Crystal & System & Functional & Remark & Energy relative to AbA BaaB stacking [meV per unit cell] \\
\hline
a bilayer of GaSe-type Ga2SSe (S-Ga-Ga-Se from the bottom) on H-MoTe2 in AbA AccA stacking & sites lettered from the bottom, anions in capitals, strained to a common lattice & HSE06-D3(BJ) on r2SCAN+rVV10 geometries & not checked against measurements; sensitive to the layer spacing, which this method didn't relax & 121.05 \\